O8 P2 Rb2 V1 (P2₁2₁2₁) | r2SCAN+U | electron effective mass along the b axis: 42 m_e
In2 Sn1 Te4 (I4̄) | r2SCAN+rVV10 | me* (∥ ab): 0.39 m_e | c-axis electron effective mass: 0.22 m_e